With PBEsol, we obtain for CdGa₄P₄Se [R3m, no. 160] a hole effective mass m_h* harmonically averaged over directions of 0.220 m_e.
With PBEsol, we obtain for FH₅Li₆ [C2/m, no. 12] (remark: doubtful) a hole effective mass m_h* harmonically averaged over directions of 0.721 m_e.
Calculations on Ca₂GaNbO₆ [I4/m, no. 87] with PBEsol (remark: doubtful) yield a hole effective mass m_h* harmonically averaged over directions of 2.159 m_e.
Calculations on AuInS2 [R-3m] with HSE06 (remark: doubtful) yield a hole effective mass m_h* harmonically averaged over directions of 0.590 m_e.